DFT results

isolated He⁰–Lu⁰ atom pair, lowest electronic state found, head-on collision, vs. center-of-mass energy / scalar-relativistic CCSD(T) (remark: not checked against measurements) / internuclear separation at closest approach for E = 3 eV: 1.508 angstrom / internuclear separation at closest approach for E = 10 eV: 1.209 angstrom / internuclear separation at closest approach for E = 30 eV: 0.933 angstrom / internuclear separation at closest approach for E = 100 eV: 0.659 angstrom / internuclear separation at closest approach for E = 300 eV: 0.4649 angstrom / internuclear separation at closest approach for E = 1000 eV: 0.2936 angstrom
an isolated pair of neutral Se and Te atoms, lowest electronic state found, head-on collision, by centre-of-mass energy / scalar-relativistic Hartree-Fock (remark: not checked against measurements) / internuclear separation at closest approach for E = 1000 eV: 0.675 angstrom / internuclear separation at closest approach for E = 3000 eV: 0.4747 angstrom
isolated Fe⁰–Ag⁰ atom pair, lowest electronic state found, head-on collision, vs. center-of-mass energy / scalar-relativistic CCSD(T) (remark: not checked against measurements) / internuclear separation at closest approach for E = 10 eV: 1.583 angstrom / internuclear separation at closest approach for E = 100 eV: 1.059 angstrom / internuclear separation at closest approach for E = 300 eV: 0.820 angstrom / internuclear separation at closest approach for E = 1000 eV: 0.606 angstrom / internuclear separation at closest approach for E = 3000 eV: 0.430 angstrom
isolated S⁰–Pb⁰ atom pair, lowest electronic state found, head-on collision, vs. center-of-mass energy / scalar-relativistic CCSD(T) (remark: not checked against measurements) / internuclear separation at closest approach for E = 300 eV: 0.856 angstrom / internuclear separation at closest approach for E = 1000 eV: 0.615 angstrom / internuclear separation at closest approach for E = 3000 eV: 0.4282 angstrom
isolated Ca⁰–Te⁰ atom pair, lowest electronic state found, head-on collision, vs. center-of-mass energy / scalar-relativistic MP2 (remark: not checked against measurements) / internuclear separation at closest approach for E = 1 eV: 2.071 angstrom / internuclear separation at closest approach for E = 3 eV: 1.969 angstrom / internuclear separation at closest approach for E = 10 eV: 1.757 angstrom / internuclear separation at closest approach for E = 30 eV: 1.474 angstrom / internuclear separation at closest approach for E = 100 eV: 1.157 angstrom / internuclear separation at closest approach for E = 300 eV: 0.865 angstrom
isolated Cl⁰–Sn⁰ atom pair, lowest electronic state found, head-on collision, vs. center-of-mass energy / scalar-relativistic CCSD(T) (remark: not checked against measurements) / internuclear separation at closest approach for E = 1 eV: 1.803 angstrom / internuclear separation at closest approach for E = 3 eV: 1.734 angstrom / internuclear separation at closest approach for E = 10 eV: 1.584 angstrom / internuclear separation at closest approach for E = 30 eV: 1.371 angstrom / internuclear separation at closest approach for E = 100 eV: 1.078 angstrom / internuclear separation at closest approach for E = 300 eV: 0.820 angstrom
isolated Si⁰–Bi⁰ atom pair, lowest electronic state found, head-on collision, vs. center-of-mass energy / scalar-relativistic PBE0 (remark: not checked against measurements) / internuclear separation at closest approach for E = 300 eV: 0.841 angstrom / internuclear separation at closest approach for E = 1000 eV: 0.596 angstrom / internuclear separation at closest approach for E = 3000 eV: 0.4136 angstrom
isolated Ar⁰–Ni⁰ atom pair, lowest electronic state found, head-on collision, vs. center-of-mass energy / scalar-relativistic CCSD(T) (remark: not checked against measurements; less sure, as one determinant describes the pair poorly) / internuclear separation at closest approach for E = 3 eV: 1.665 angstrom
an isolated pair of neutral Co and Re atoms, lowest electronic state found, head-on collision, by centre-of-mass energy / scalar-relativistic Hartree-Fock (remark: not checked against measurements; lacks spin-orbit coupling, which matters here) / internuclear separation at closest approach for E = 10 eV: 1.707 angstrom / internuclear separation at closest approach for E = 30 eV: 1.346 angstrom / internuclear separation at closest approach for E = 100 eV: 1.067 angstrom
isolated Ne⁰–Cd⁰ atom pair, lowest electronic state found, head-on collision, vs. center-of-mass energy / scalar-relativistic ωB97M-V (remark: not checked against measurements) / internuclear separation at closest approach for E = 1000 eV: 0.4925 angstrom / internuclear separation at closest approach for E = 3000 eV: 0.3232 angstrom
isolated In⁰–Hg⁰ atom pair, lowest electronic state found, head-on collision, vs. center-of-mass energy / scalar-relativistic MP2 (remark: not checked against measurements) / internuclear separation at closest approach for E = 1 eV: 2.273 angstrom / internuclear separation at closest approach for E = 3 eV: 2.078 angstrom / internuclear separation at closest approach for E = 10 eV: 1.818 angstrom / internuclear separation at closest approach for E = 30 eV: 1.566 angstrom / internuclear separation at closest approach for E = 100 eV: 1.283 angstrom / internuclear separation at closest approach for E = 300 eV: 1.023 angstrom
an isolated pair of neutral Se and Pt atoms, lowest electronic state found, head-on collision, by centre-of-mass energy / scalar-relativistic r2SCAN (remark: not checked against measurements; lacks spin-orbit coupling, which matters here) / internuclear separation at closest approach for E = 1 eV: 1.723 angstrom / internuclear separation at closest approach for E = 3 eV: 1.674 angstrom / internuclear separation at closest approach for E = 10 eV: 1.557 angstrom / internuclear separation at closest approach for E = 30 eV: 1.386 angstrom / internuclear separation at closest approach for E = 100 eV: 1.153 angstrom
isolated Ga⁰–Tc⁰ atom pair, lowest electronic state found, head-on collision, vs. center-of-mass energy / scalar-relativistic MP2 (remark: not checked against measurements) / internuclear separation at closest approach for E = 1 eV: 1.875 angstrom / internuclear separation at closest approach for E = 3 eV: 1.760 angstrom / internuclear separation at closest approach for E = 10 eV: 1.567 angstrom / internuclear separation at closest approach for E = 30 eV: 1.345 angstrom / internuclear separation at closest approach for E = 100 eV: 1.075 angstrom / internuclear separation at closest approach for E = 300 eV: 0.837 angstrom
an isolated pair of neutral Mn and Co atoms, lowest electronic state found, head-on collision, by centre-of-mass energy / scalar-relativistic MP2 (remark: not checked against measurements; less sure, as one determinant describes the pair poorly; far from CCSD(T), as second order isn't enough) / internuclear separation at closest approach for E = 3 eV: 1.315 angstrom
isolated Rh⁰–Xe⁰ atom pair, lowest electronic state found, head-on collision, vs. center-of-mass energy / scalar-relativistic PBE0 (remark: not checked against measurements) / internuclear separation at closest approach for E = 1000 eV: 0.720 angstrom / internuclear separation at closest approach for E = 3000 eV: 0.520 angstrom
isolated H⁰–B⁰ atom pair, lowest electronic state found, head-on collision, vs. center-of-mass energy / scalar-relativistic LDA (remark: not checked against measurements) / internuclear separation at closest approach for E = 1000 eV: 0.0550 angstrom